Crystal; Symmetry; System; Method; Electron effective mass [electron masses]
potassium tetraselenoantimonate (K3SbSe4); R3c; -; r²SCAN; 0.74
beta-lead(II) oxide; Pbcm; atomically thin sheet, layer number N = 1; LDA; 0.38
ScSnGeSbS5; P3m1; -; rVV10; 0.70
Sn2Ge2SSe3; Pm; atomically thin sheet, number of layers: 2; GLLB-SC; 0.27